triclinic C₁₆H₂₆NiO₂S₄ in #2 | r²SCAN+rVV10 | electron effective mass mn* (density of states): 11 m0 | effective conduction band density of states (300 K): 8.9e+20 cm⁻³ | energy separation to the next conduction band: 0.16 eV | m*_DOS,h: 20 m0 | effective valence band density of states (300 K): 2.2e+21 cm⁻³ | splitting of the top two valence bands: 0.13 eV
orthorhombic NaCeP₂O₇ in #62 | r²SCAN+U | electron effective mass mn* (density of states): 14 m0 | effective conduction band density of states (300 K): 1.3e+21 cm⁻³ | gap to the next-higher conduction band in the same spin channel: 0.00 eV | ΔE from CBM to opposite-spin CBM: 0.88 eV | m*_DOS,h: 25 m0 | effective valence band density of states (300 K): 3.1e+21 cm⁻³